First-principles data

Rh (Fm-3m), substitutional Y on the Rh site at the 1/2⟨110⟩ edge dislocation, dislocation with b = 1/2⟨110⟩ lying along ⟨112⟩ in the (111) slip plane, defect–image distance 9.3 Å along the line by GGA-PBEsol -> distance from Y to its nearest atom (at the core) 2.69 Å, Löwdin charge of Y (at the core) -0.08 e, distance of its best site from the core's centre 4.3 Å, excess Voronoi volume of its best site in the clean core 7.6 %